Calculated properties

1. orthorhombic ScCuGa2 (#63): HSE12 cell volume per atom 16.1 Å3/atom
2. orthorhombic Al3N2As (#36), under biaxial strain of +1.5% in the (001) plane: DFT-r2SCAN cell volume per atom 13.7 Å3/atom
3. tetragonal LaMn2Sn2 (#139): DFT-r2SCAN cell volume per atom 24.0 Å3/atom
4. rhombohedral Sr3Sc4O9 (#146): DFT-HSE06 cell volume per atom 13.7 Å3/atom